First-principles data

crystal; system; method; remark; coating-induced work function change Δφ from the vacuum level shift under flat-band conditions [eV]
pristine (110) surface of rutile SnO₂; ordered monolayer of the phosphonic acid C12H24F3O3P (R-PO(OH)2 → RPO3H* + H*, R = 12,12,12-trifluorododecyl, H* on a surface anion), 4.66 molecules/nm², 2 per cell; r2SCAN+rVV10 on rev-vdW-DF2 geometries; "this kind of calculation missed its lab check; sensitive to the slab's thickness; such changes were mostly too negative; not every molecule is bonded to the surface"; -0.27